First-principles data

## SrSn (space group Cmcm, no. 63)
r²SCAN results
net moment: 0.00 μB per atom

## CsBa₂Pu₂O₆F (space group Cmcm, no. 63)
r²SCAN+rVV10 results
remark: the magnetic order is undecided
net moment: 0.67 μB per atom